Calculated properties

crystal  system  theory  remark  energy to form the defect with electrons exchanged at the electrode Fermi level and atoms with graphite and free O₂ molecules [eV]
substitutional C_O in the TiN(001)-electrode/a-HfO₂/TiN(001)-electrode stack  site coordinated to 2 Hf and 1 Ti, 2.3 Å from the electrode's surface plane at interface 1, 8.6×10¹³ cm⁻²  LAK  one site in one model; includes another atom's leaving its site; includes a wider rearrangement of the stack; not checked against measurements  4.81